Crystal; Space group; System; Method; Result
CaZrSi2; Amm2; on the lattice of SrZrSi2; DFT-PBEsol; "average nearest-neighbour interatomic distance 2.688 Å; Ca-site bond length averaged over the 5 nearest neighbours 2.991 Å"
trigonal Cl1 I2 Na3; P-3m1, no. 164; (0001) biaxial strain, ε∥ = +3%, ε⊥ = 0; DFT-PBE; "average nearest-neighbour interatomic distance 3.155 Å; shortest I–neighbor distance in the first coordination shell 3.266 Å; longest I bond length in the first coordination shell 3.268 Å"